{"formula": "H segregant at the coincidence interface between Cu(111) and β-Si3N4(0001)", "case": "preferred site, area per solute 0.50 nm², surface cell ratio 9:1, relative rotation 0°, residual Si3N4 strain -0.3% / -0.3%", "xc": "r2SCAN", "remark": "an idealized interface, with no sites tried inside the Si3N4", "shortest H-Si distance from the solute [Å]": 1.54, "shortest H-Cu distance from the solute [Å]": 1.70, "Bader charge of the H solute [e]": -0.68, "Voronoi volume of the H solute [Å³]": 9.6}